Calculated properties

compound; case; method; remark; distance from the attacked Ta to the leaving O [Å]; distance from the attacked Ta to the molecule's attacking H [Å]; distance from the molecule's attacking H to the transferred H [Å]; distance from the leaving O to the transferred H [Å]
vitreous Ta2O5; reaction Ta-O + H2 → Ta-H + H-O of one molecule with one Ta-O bond, pre-reaction complex at one 1.92 Å bond chosen for a low-energy transition state, attacked Ta bonded to 5 O, leaving O bonded to 2 Ta, Ta–O–Ta angle 132°; r2SCAN+rVV10; a learned potential made the glass; 1.93; 2.11; 0.76; 2.63